First-principles data

[r2SCAN+rVV10 with HSE06 band edges] KCl(110) [Fm3̄m] deposited on CaSb₂O₆(112̄0) [P3̄1m]: VBM of KCl relative to CaSb₂O₆ = 0.195 eV, CBM of KCl relative to CaSb₂O₆ = 1.99 eV
[r2SCAN+rVV10 with HSE06 band edges] Pbca HfO2(001) on I-42m Zr3GeO8(001): VBM of HfO₂ relative to Zr₃GeO₈ = 0.0515 eV, CBM of HfO₂ relative to Zr₃GeO₈ = 0.346 eV
[r2SCAN+rVV10 with HSE06 band edges] CaMg₂Sb₂(0001) [P3̄m1] deposited on SiO₂(101̄1) [P3₂21], fit 3: VBM of CaMg₂Sb₂ relative to SiO₂ = 4.65 eV, CBM of CaMg₂Sb₂ relative to SiO₂ = -2.04 eV
[r2SCAN+rVV10 with HSE06 band edges] P42/nmc ZrO2(100) on R-3m CdCN2(01-12): VBM of ZrO₂ relative to CdCN₂ = -1.57 eV, CBM of ZrO₂ relative to CdCN₂ = 0.528 eV
[r2SCAN+rVV10 with HSE06 band edges] Ba₂OTe(001) [P4/nmm] deposited on TmN(100) [Fm3̄m] (remark: 4f levels left out): VBM of Ba₂OTe relative to TmN = -0.665 eV, CBM of Ba₂OTe relative to TmN = 0.815 eV
[r2SCAN+rVV10 with HSE06 band edges] Pbam Ca2SnO4(010) on P42/mnm SnO2(101), fit 3: VBM of Ca₂SnO₄ relative to SnO₂ = 0.504 eV, CBM of Ca₂SnO₄ relative to SnO₂ = 2.13 eV
[r2SCAN+rVV10 with HSE06 band edges] KNdTe₂(0001) [R3̄m] deposited on Al₂O₃(0001) [R3̄c] (remark: 4f levels left out): VBM of KNdTe₂ relative to Al₂O₃ = 3.03 eV, CBM of KNdTe₂ relative to Al₂O₃ = -3.58 eV
[r2SCAN+rVV10 with HSE06 band edges] K₂PdCl₄(201) [P4/mmm] deposited on CuGaTe₂(110) [I4̄2d]: VBM of K₂PdCl₄ relative to CuGaTe₂ = -2.39 eV, CBM of K₂PdCl₄ relative to CuGaTe₂ = -0.543 eV
[r2SCAN+rVV10 with HSE06 band edges] CuGaSe₂(110) [I4̄2d] deposited on ZnSnP₂(110) [I4̄2d]: VBM of CuGaSe₂ relative to ZnSnP₂ = 0.0405 eV, CBM of CuGaSe₂ relative to ZnSnP₂ = -0.313 eV
[r2SCAN+rVV10 with HSE06 band edges] TiO₂(100) [P4₂/mnm] deposited on Al₂O₃(011̄2) [R3̄c]: VBM of TiO₂ relative to Al₂O₃ = 0.382 eV, CBM of TiO₂ relative to Al₂O₃ = -4.44 eV
[r2SCAN+rVV10 with HSE06 band edges] Imma Ca3GeO(110) on P42/mnm TiO2(110): VBM of Ca₃GeO relative to TiO₂ = 3.34 eV, CBM of Ca₃GeO relative to TiO₂ = 0.574 eV
[r2SCAN+rVV10 with HSE06 band edges] Pnma LaLuO3(100) on Ia-3 La2O3(110): VBM of LaLuO₃ relative to La₂O₃ = -0.501 eV, CBM of LaLuO₃ relative to La₂O₃ = 1.14 eV
[r2SCAN+rVV10 with HSE06 band edges] CuAlSe₂(110) [I4̄2d] deposited on Rb₂Se(110) [Fm3̄m]: VBM of CuAlSe₂ relative to Rb₂Se = 0.359 eV, CBM of CuAlSe₂ relative to Rb₂Se = 0.0379 eV
[r2SCAN+rVV10 with HSE06 band edges] BaTiO₃(210) [P4mm] deposited on RbNdS₂(101̄4) [R3̄m] (remark: 4f levels left out): VBM of BaTiO₃ relative to RbNdS₂ = -0.860 eV, CBM of BaTiO₃ relative to RbNdS₂ = -0.651 eV
[r2SCAN+rVV10 with HSE06 band edges] MgCN₂(112̄0) [R3̄m] deposited on B₄C(010) [Cm]: VBM of MgCN₂ relative to B₄C = -0.877 eV, CBM of MgCN₂ relative to B₄C = 0.366 eV
[r2SCAN+rVV10 with HSE06 band edges] MgCl₂(0001) [P3̄m1] deposited on Al₂O₃(0001) [R3̄c]: VBM of MgCl₂ relative to Al₂O₃ = -1.92 eV, CBM of MgCl₂ relative to Al₂O₃ = -3.12 eV